HSEsol predicts that AlGa2P3 (010) in Cc (11.6 Å thin film) has a theoretical energy band gap of 1.81 eV. r2SCAN predicts that Ga2MgSiAs4 (100) in I-42m (5.8 Å thin film) has a surface energy of 1.02 J/m^2. HSEsol predicts that NiCoSrP2 (100) in I-4m2 (5.7 Å thin film) has a theoretical energy band gap of 0.00 eV. HSE06 gives zinc substituting for nickel (Zn_Ni) in Ni2GdO4 in I41/a (site fraction 1/8) a M_tot per cell of 32 μ_B and a maximum local spin moment of 6.936 μ_B. MS-PBEl gives hafnium substituting for lutetium (Hf_Lu) in CuLuO2 in P63/mmc (site fraction 1/8) a theoretical widest band gap in the vicinity of the Fermi level of 1.765 eV and a theoretical gap between the highest occupied and lowest unoccupied levels of 0.000 eV. HSE06 predicts that Be2MgS3 (010) in Cc (16.4 Å thin film) has an electron affinity (EA) of 2.54 eV. r2SCAN predicts that Ir substituting for Ti in Ti3Al in P63/mmc (1 in 18) has an a-axis length of 5.757 Å, a unit-cell edge length c of 4.598 Å, a mean distance between the dopant and its 12 nearest neighbours of 2.834 Å and a per-atom volume change ΔV/V0 of -1.458 %. r2SCAN gives Cu3Ag2 (10-11) in R-3m (4.7 Å thin film) a surface energy of 1.24 J/m^2.